HSE06 (relaxed in HSE06) predicts that Cl_O in a-In<sub>2</sub>O<sub>3</sub> (at an O site originally bonded to In at 2.10 Å, In at 2.18 Å, In at 2.21 Å, In at 2.22 Å, Fermi level at the conduction band minimum, against ½Cl2 and ½O2) (remark: a learned potential made the glass; not checked against measurements; one site in one model; includes a lasting rearrangement of the glass) has an energy required to form the defect in charge state +1 of 0.85 eV.
PBEsol ΔSCF on r²SCAN+rVV10 geometries predicts that an F atom (bonded to Ge of the surface; F-surface Ge 1.76 Å) of reacted SF4 (split into F2S (on Ge) and 2 × F (on Ge)) on bare (100)-oriented germanium surface with asymmetric dimers in a primitive (2×2) pattern (coverage 0.78 per nm²) (remark: its lab check passed, but had no case like this; other products may be lower) has a BE(F 1s) relative to E<sub>vac</sub> of the surface prior to adsorption (single-line experimental calibration) of 688.84 eV.
DD-PBE0 on HSE06 geometries predicts that beryllium incorporated on the gallium sublattice paired with indium incorporated on the gallium sublattice (Be<sub>Ga</sub>–In<sub>Ga</sub>) in beta-gallia (charge +1, spin 1, on the Ga site with 4 O at a mean 1.84 Å and the Ga site with 6 O at a mean 2.00 Å, about C1 symmetry, nucleus: In with 6 O at 2.06 to 2.26 Å, part of the defect, 2.26 Å from the atom with the most spin) (remark: the isotropic part lacks core polarization) has an isotropic part of the ¹¹⁵In hyperfine interaction of -37.5 MHz and a ¹¹⁵In dipolar hyperfine coupling T (A∥ = A<sub>iso</sub> + 2T) of -0.77 MHz.
PBEsol on HSE06 geometries predicts that magnesium incorporated on the hafnium sublattice paired with silicon incorporated on the hafnium sublattice (Mg<sub>Hf</sub>–Si<sub>Hf</sub>) in hafnium zirconate (HfZrO<sub>4</sub>) in Pc, monoclinic (polar orthorhombic phase, Hf and Zr in alternate (001) planes, charge -1, spin 1/2, about C1 symmetry, nucleus: Si with 4 O at 1.60 to 1.69 Å and 1 Zr at 2.94 Å, part of the defect, 3.24 Å from the atom with the most spin) (remark: this charge is never the stable one) has a Voronoi spin population of the atom of 0.000 electrons.
ωB97X-D3(BJ) predicts that the gas-phase reaction MoCp2 + Si(OH)2(OSiH3)2 → MoH(OSi(OH)(OSiH3)2)Cp2 (second reactant: a molecular model of a geminal silanol; surface modeled: silica) has a Δ‡S at 298 K and 1 bar (singlet PES, referenced to separated reactants) of -224.8 J/(mol K) and a zero-point energy correction to the activation enthalpy from separated reactants (singlet pathway) of 0.7 kJ/mol.
HSE06 on r²SCAN geometries predicts that an O atom (bonded to 2 In and 2 Zn; 2.65 Å from the defect) at an O vacancy holding one H (charge +1; as H on metal; the missing O was bonded to 1 In and 3 Zn; nearest metals Zn at 1.7 Å, Zn at 2.2 Å, In at 2.2 Å, Zn at 2.5 Å and Zn at 3.2 Å) in amorphous In-Zn oxide (In:Zn = 1:3) (remark: such values missed their lab check; a learned potential made the glass) has a ¹⁷O quadrupolar coupling constant C_Q of 1.58 MHz.
r²SCAN+rVV10 gives an N atom (bonded to 2 C and Ta; accepting an H bond from O; one of 3 alike) of intact adsorbed Ta(NtBu)(NMe2)3 on hydroxyl-terminated α-Al<sub>2</sub>O<sub>3</sub>(0001) at a bridging OH coverage of 15.3 nm⁻² (coverage 0.73 per nm²) a length of the N–C bond of 1.46 angstrom, a length of the N–Ta bond of 2.04 angstrom, a d(H···A) of the H-bond accepted from O of 1.91 angstrom and a Δz above the uppermost heavy atom of the adsorbate-free surface of 2.7 angstrom.
DFT-r2SCAN gives SiGe (space group F-43m) doped with 3.7×10²⁰ cm⁻³ Mn occupying 1.56% of the Si sublattice (ordered alloy, periodic array of neutral dopants, at the undoped r2SCAN lattice, no spin-orbit coupling) (remark: not checked against measurements; its carriers are neither clearly free nor bound; the valence band edge is ill-defined) a calculated mean energy of the majority-spin in-gap impurity band above the valence band maximum of 0.32 eV, a calculated in-gap impurity band minimum above the VBM (majority spin) of 0.11 eV, a calculated top of the majority-spin in-gap impurity band relative to the VBM of 0.51 eV, an occupancy of the majority-spin in-gap impurity band of 3 %, a dopant (Mn) contribution to the spin-majority defect band in the gap of 19 % and a weight of the majority-spin in-gap impurity band on the neighbors of Mn of 29 %.
DFT-r2SCAN predicts that the (111) surface of CuAu in P4/mmm (L10 structure, 15.6 Å slab, relaxed in the 1×1 cell, cut between atomic planes 2.23 Å apart, with Cu and Au outermost on both sides, for the outermost Au atom) has a vertical shift from the bulk lattice site (positive towards the vacuum) of 0.06 angstrom, a lateral displacement relative to the bulk-terminated position of 0.18 angstrom, a q<sub>Bader</sub> of -0.36 e and a closest Au-Cu contact of 2.674 angstrom.
DFT-PBEsol predicts that the band of the bend of CH bonded to two C and Hf (mixed with the C-C stretch of CH bonded to two C and Hf; the highest in wavenumber of 6 such; 4 modes per cell) at the reacting site after the step O-H* + HfCp2Cl2 → O-Hf(C5H5)2Cl* + HCl on hydroxylated (-111) surface of monoclinic HfO<sub>2</sub> with 2.3 terminal OH/nm² and 2.3 bridging OH/nm² (1.3 nm² cell) (remark: not checked against measurements; the product may have lower forms) has an out-of-plane IR intensity per cell of 2.8 km/mol.
DFT-PBEsol predicts that C on S's site next to Re on Mo's site in 2H-MoS2 in P63/mmc (2H polytype, at the measured lattice, charge +1, Cs symmetry, local vibrational mode: the 3rd highest of 3) has a harmonic vibrational frequency of 593 cm⁻¹.
RPBE predicts that boron monoarsenide (BAs) in F-43m, cubic (under a constant hydrostatic tension of 2 GPa, in tension along [100], other stresses relaxed, stress and strain counted from the hydrostatic state) (remark: not checked against measurements) has an ideal tensile strength (ITS, first local maximum in true stress) of 42.4 GPa and an engineering tensile strain at peak stress of 30 %.